Calculated properties

compound, method, remark, result
single Ir adatom on a 1-ML pseudomorphic Ir film on Ru(0001), r2SCAN+rVV10, the added element's arrangement is assumed, "d_min(adatom–Ir) at the saddle point of the lowest-energy hopping path 2.42 Å; transition-state height above the clean surface's topmost atom, for the lowest-barrier hop 1.96 Å; Bader charge at the saddle point for the most favorable hop -0.06 e; absolute Hirshfeld spin moment of the adatom at the saddle point of the easiest hop 1.17 μB"
single Ru adatom on the Cu_0.75Ir_0.25 top layer of Cu(100), r2SCAN+rVV10, "the adatom is metastable, as it's lower once it enters or rearranges the surface; the added element's arrangement is assumed", "shortest distance to an Ir atom at the most stable adsorption site 2.38 Å; had at the global-minimum site (zero at the clean surface's outermost atom) 1.65 Å; Bader charge at the lowest-energy site 0.10 e; abs(ms) of the adatom from Hirshfeld partitioning, lowest-energy adsorption site 2.21 μB"
single Mo atom adsorbed on the Ir(111) surface at a biaxial tensile strain of 1.5%, r2SCAN+rVV10, -, "shortest distance to an Ir atom at the most stable adsorption site 2.35 Å; had at the global-minimum site (zero at the clean surface's outermost atom) 1.66 Å; Bader charge at the lowest-energy site 0.84 e; abs(ms) of the adatom from Hirshfeld partitioning, lowest-energy adsorption site 0.00 μB; hcp-site energy referenced to the fcc site -0.239 eV"
a single Cu adatom on W(110) with Ir in a quarter of its top layer, r2SCAN+rVV10, the added element's arrangement is assumed, "shortest distance to an Ir atom at the most stable adsorption site 2.46 Å; had at the global-minimum site (zero at the clean surface's outermost atom) 1.72 Å; Bader charge at the lowest-energy site -0.12 e; abs(ms) of the adatom from Hirshfeld partitioning, lowest-energy adsorption site 0.00 μB"